Calculated properties

BaCuAlSi$_{2}$ (space group I$\bar{4}$m2, tetragonal)
functional: r2SCAN
lattice parameter a: 4.392 angstrom
unit cell dimension c: 10.29 angstrom
volumetric mass density: 4.754 g/cm^3
average distance from each atom to its closest neighbor: 2.699 angstrom
minimum distance from Si to its nearest neighbors: 2.512 angstrom
longest Si–X distance (X = first-shell neighbor): 2.560 angstrom

MgHg$_{4}$Se$_{5}$ (space group I$\bar{4}$m2, tetragonal)
functional: PBEsol
mean atomic volume: 28 Å³/atom

CuF (copper(I) fluoride) (space group I4/mmm, tetragonal)
functional: LDA
total magnetic moment per atom: 0.0 Bohr magnetons per atom

Ba$_{2}$SrCaAu (space group P4/mmm, tetragonal)
functional: PET-OMat-S (machine-learned potential)
elastic stiffness constant C$_{44}$: 9.21 GPa
Poisson's ratio (Voigt–Reuss–Hill average): 0.266
longitudinal wave speed c$_{L}$ in a polycrystal: 2.734 km s⁻¹
speed of sound (shear waves, polycrystal): 1.544 km s⁻¹
Debye temperature derived from elastic moduli: 138.8 K

hexagonal niobium diboride, (10$\bar{1}$0)-plane biaxial strain: -1.6%
functional: r2SCAN
lowest optical phonon frequency at Γ (imaginary shown as negative): 426.7 cm^-1

NaMnSb (space group P4/nmm, tetragonal)
functional: MACE-MPA-0 (machine-learned potential)
remark: not the ground state
ΔH$_{f}$: 0.0 eV/atom

Hg$_{2}$MgSeTe$_{2}$ (space group Cm, monoclinic)
functional: PET-OMat-S (machine-learned potential)
incompressibility: 36 GPa

Ta$_{4}$InC$_{2}$P (space group P$\bar{6}$m2, hexagonal)
functional: r2SCAN
mean atomic volume: 15 Å³/atom